DFT results

- Pca2_1 ZrO2 (001) slab in vacuum (6 cation layers), polar axis ∥ c, 1 (O → NH)/27 Å² on each face, +/− faces defined by as-cut P: r²SCAN+rVV10 (remark: not checked against measurements; the film left that phase as it relaxed, and what it became depends on the search) change from the bulk in the spacing between cation layers 1 and 2 (counted from the polarization's positive face) 4.0 %, change from the bulk in the spacing between cation layers 2 and 3 (counted from the polarization's positive face) 4.3 %, change from the bulk in the spacing between cation layers 3 and 4 (counted from the polarization's positive face) 4.0 %, change from the bulk in the spacing between cation layers 4 and 5 (counted from the polarization's positive face) 4.3 %, change from the bulk in the spacing between cation layers 5 and 6 (counted from the polarization's positive face) 4.0 %
- free-standing (100)-oriented film of polar orthorhombic HfO2 (Pmn21, 7 cation layers thick), Miller indices referred to a 3.4 × 5.1 × 3.8 Å cell, clean surface: r²SCAN+rVV10 (remark: this method missed its lab check; it may have no barrier to the lower form; only metastable) change from the bulk in the spacing between cation layers 1 and 2 (counted from the surface, mean of both faces) -19.6 %, change from the bulk in the spacing between cation layers 2 and 3 (counted from the surface, mean of both faces) 10.8 %, change from the bulk in the spacing between cation layers 3 and 4 (counted from the surface, mean of both faces) -2.8 %
- Pca2_1 Hf0.5Zr0.5O2 (001) slab in vacuum (6 cation layers), polar axis c, Hf and Zr in alternate planes, at +1.5% biaxial strain, bare, faces named by its polarization as cut: r²SCAN+rVV10 (remark: this method missed its lab check; the film left that phase as it relaxed, and what it became depends on the search) change from the bulk in the spacing between cation layers 1 and 2 (counted from the polarization's positive face) -11.3 %, change from the bulk in the spacing between cation layers 2 and 3 (counted from the polarization's positive face) 12.1 %, change from the bulk in the spacing between cation layers 3 and 4 (counted from the polarization's positive face) -9.6 %, change from the bulk in the spacing between cation layers 4 and 5 (counted from the polarization's positive face) 12.1 %, change from the bulk in the spacing between cation layers 5 and 6 (counted from the polarization's positive face) -11.3 %